Simulation summary

LAK on r²SCAN geometries gives an In atom (neighbours O at 2.06, 2.14, 2.21 and 2.63 Å; H at 1.69 Å; nearest metal In at 3.17 Å; 1.69 Å from the defect) at an O vacancy holding two H (charge 0; as two H on metals; the missing O was bonded to 1 In, 1 Ga and 1 Zn; nearest metals Zn at 2.6 Å, In at 2.6 Å, Ga at 2.7 Å, Zn at 2.9 Å and Zn at 3.2 Å) in a-InGaZnO<sub>4</sub> (low density, 5.53 g/cc) (remark: such values missed their lab check, which had only other elements; a learned potential made the glass) a quadrupole coupling C_Q of ¹¹⁵In of -578 MHz and a field-gradient asymmetry η of 0.21.

r²SCAN+rVV10 predicts that one CO2 molecule in densified amorphous SiO2 (at one cell's bottleneck, in a ring of 8 Si and 8 O atoms, centred 1.85 Å from the nearest atom of the undisturbed glass, closest contact C to O 2.39 Å, at the transition state) (remark: the glass is a bond-switching model) has a harmonic wavenumber of the guest with the glass held still (highest mode) of 2440 cm-1, a harmonic wavenumber of the guest with the glass held still (2nd highest mode) of 1370 cm-1, a harmonic wavenumber of the guest with the glass held still (3rd highest mode) of 620 cm-1, a harmonic wavenumber of the guest with the glass held still (4th highest mode) of 590 cm-1, a harmonic wavenumber of the guest with the glass held still (5th highest mode) of 360 cm-1 and a harmonic wavenumber of the guest with the glass held still (6th highest mode) of 230 cm-1.

r²SCAN+rVV10 predicts that the reaction Hf(CH3)3* + Cl* + CH4(g) → Hf(CH3)4* + HCl(g) at a top Hf atom (originally bonded to 4 O and 3 Cl) on chlorinated monoclinic HfO2(-111), with 9.2 Cl per nm² (1.31 nm² cell) (remark: not checked against measurements; includes the strain of a crowded layer; may include a rearrangement of the surface) has a reaction energy of the ligand's uptake of 2.51 eV.

optB88-vdW//rev-vdW-DF2 predicts that the reaction Ni(PF3)4(g) + 2 SiH3Cl(g) → NiSi(s) + 4 PF3(g) + SiCl2(g) + 3 H2(g) (remark: this method missed its lab check, putting depositions too far uphill) has an electronic reaction energy of 2.18 eV, a reaction free energy with each gas at 1 bar (200 °C) of -1.54 eV, a reaction free energy with each gas at 1 bar (300 °C) of -2.23 eV and a reaction free energy with each gas at 1 bar (400 °C) of -2.92 eV.